Calculated properties

MgAl₂SeS₂Te in P1, No. 1 was studied in r2SCAN meta-GGA, where its εs equals 7.5.

SrCa₃S₄ in P4/mmm, No. 123 was studied in DFT (PBEsol), where its εs equals 12.3.

RbNaLi₂S₂ in P4mm, No. 99 was studied in DFT (PBEsol), where its εs equals 8.7.

YGaCO in R3̄m, No. 166 was studied in r2SCAN meta-GGA, where its εs equals 19.3.

MgCdSn₂O₆ in Pm, No. 6 was studied in r2SCAN meta-GGA, where its εs equals 8.7.

KClF6 in R-3 (+2.25% uniaxial strain along [11-20]) was studied in r2SCAN meta-GGA, where its εs equals 11.7.

Within DFT (PBEsol), Cs₂CdGeCl₆ in Fm3̄m, No. 225 is found to have an εs of 18.1.

Within DFT (PBEsol), Cs₃Br₂Cl in Cmcm, No. 63 is found to have an εs of 6.1.

Within DFT (PBEsol), SrB₂PtO₆ in R3̄, No. 148 (at 6 GPa) is found to have an εs of 8.4.

Within r2SCAN+D3(BJ), HfZrGe2O8 in I-4m2 is found to have an εs of 13.9.

Within DFT (PBEsol), Ti₂CN₄ in P3̄m1, No. 164 is found to have an εs of 29.9.

In experiments on SiC (α, 6H, P63mc), the static permittivity is 10.2. Within r2SCAN meta-GGA, 27R-SiC in R3m is found to have an εs of 9.9.